Simulation summary

r²SCAN gives β-Ga2O3 in C2/m (-1.6% uniaxial strain along [100]) a ΔE vs. the undeformed cell of 1.430 meV atom⁻¹ and a uniaxial stress (tension positive) of -2.476 GPa.
PET-OMAD-S (machine-learned potential) predicts that Nb₂MoAlC₂ in P6₃mc, #186 has a Hill-averaged shear modulus G_H of 116.8 GPa, a polycrystalline Young's modulus (Hill) of 292.4 GPa, an elastic modulus C11 of 325.2 GPa, an elastic modulus C12 of 115.8 GPa, an elastic modulus C13 of 138.7 GPa and an elastic modulus C33 of 328.8 GPa.
r²SCAN predicts that Hg2SSe in I-42d has a V/N of 28 A^3/atom.
SOGGA predicts that Sr₂H₃Br in P3̄m1, #164 has a Θ_D (elastic) of 317.1 K.
optB86b-vdW gives LaTi2Ni in P4/mmm a mean density of states in a window of roughly ±0.2 eV centred on E_F of 1.419 states/eV per atom.
HSE06+D3 gives F in P63/m (at 2 GPa) a mean nearest-neighbour (NN) spacing of 1.387 Å, a d_min(F–first shell) of 1.387 Å and a longest F–neighbour distance in the first coordination sphere of 1.387 Å.
GGA-PBEsol predicts that BaIrCoB₂ in I4̄m2, #119 (remark: doubtful: it relaxed to a cell whose proportions differ from the given one's by over 8%) has a calculated band gap of 0.0 eV.
GGA-PBEsol predicts that CsAgHgSe₂ in I4̄m2, #119 has a wavenumber of the lowest-lying optical phonon at the Brillouin zone centre (negative if imaginary) of 22.15 1/cm.
r²SCAN gives cubic antiperovskite Na₃TeH a wavenumber of the lowest-lying optical phonon at the Brillouin zone centre (negative if imaginary) of 106.2 1/cm, a mean electronic dielectric constant ε_∞ of 4.211, a long-wavelength refractive index n_∞ averaged over polarisation directions of 2.052 and a refractive index difference n_e − n_o of 0.000.
r2SCAN+D3(BJ)-ATM predicts that FrInO₂ in I4̄2d, #122 (uniaxial strain ∥ [100]: +1%) has a calculated min. direct gap of 2.207 eV.
GGA-PBEsol predicts that CaMg3Zn in I4mm has a ρλ figure of merit for c-axis transport of 10.42 10⁻¹⁶ Ω m².
HISS+SOC gives ordered HgS₀.₂₅Se₀.₇₅ in P3m1, #156 (remark: doubtful: the gap is so narrow that the bands may be crossed or inverted) a calculated min. direct gap of 0.124 eV.